Calculated properties

CdTe containing 10^16.75 Li atoms/cm³, grown at 1000 °C and anion richness 0.8 (0 = anion-poor, 1 = anion-rich) by VASP (PBEsol with hybrid band edges) → log10 hole carrier concentration (cm-3) 17.44, acceptor ionization energy 0.0498 eV, log10 of the solubility limit in cm⁻³ 21.42, supersaturation expressed as a chemical potential difference -1.09 eV
Li2ZnHfO4 (P2/c, No. 13) by DFT-r2SCAN → ρ_calc 6.75 g cm⁻³, formation energy ΔE_cp relative to the most competing phases 43 meV per atom, cohesion energy 5.41 eV atom⁻¹
PdO2 (Pnnm), (010) surface by DFT-r2SCAN → surface energy 1.60 J m⁻²
caesium aluminate (CsAlO2) (Fd-3m, No. 227) by an optimally tuned hybrid (PBE-based, with a spin-orbit correction) → calculated difference between the minimum direct gap and the fundamental gap with the optimally tuned hybrid functional 0.00 eV
Ra7Ba25O32 (Pm-3m, No. 221) by DFT-r2SCAN → net spin moment 0.00 μ_B/atom
ErNi2Sn (Fm-3m) by DFT-r2SCAN (remark: 4f moments left out) → net spin moment 0.00 μ_B/atom
CuZnBr3 (C222, No. 21), Se replacing Br by r2SCAN+rVV10 → acceptor emission bandwidth at RT 0.29 eV, HR factor of the defect 17.5
BaRe2P2 (I4/mmm, No. 139) by DFT-r2SCAN → ΔE_f -0.63 eV atom⁻¹
Sr2Mg2CuP3 (P63/mmc, No. 194) by r2SCAN+rVV10 → ρ_calc 3.59 g cm⁻³, formation energy ΔE_cp relative to the most competing phases 11 meV per atom, cohesion energy 3.86 eV atom⁻¹
C40 niobium disilicide (P6222, No. 180), interstitial He atom by DFT-r2SCAN → single-atom helium binding energy in the host -3.61 eV, volume change on inserting one He atom 8.9 Å3, total magnetic moment of the cell with one extra He atom relative to the pristine cell 0.00 μB
ScThN2 (R-3m, No. 166) by DFT-r2SCAN → ΔE_f -1.80 eV atom⁻¹
SrNiTeO6 (P312, No. 149) by r2SCAN+U → net spin moment 0.00 μ_B/atom
SbO(PO4) (C2/c, No. 15), (1 1 0) slab, against: SiC by r2SCAN+rVV10 → VBM depth below vacuum (semi-local functional) 11.20 eV, CBM depth below vacuum (semi-local functional) 7.43 eV
ThRhAs (Pnma, No. 62) by DFT-r2SCAN → calculated energy band gap 0.00 eV
LiMoO3Cl (P21/m) by r2SCAN+D4 → atomic volume 14.7 Å³/atom
ZnTe containing 10^17.65 Li atoms/cm³, grown at 600 °C and anion richness 1 (0 = anion-poor, 1 = anion-rich) by HSE (33% exact exchange) defect energies with mass action (remark: in holes, at the solubility limit) → log₁₀ of the upper limit on doping in cm⁻³ 18.94